{"compound": "cubic perovskite BiAlO3", "method": "HSE06 hybrid DFT", "computed VBM–CBM gap [eV]": 2.84}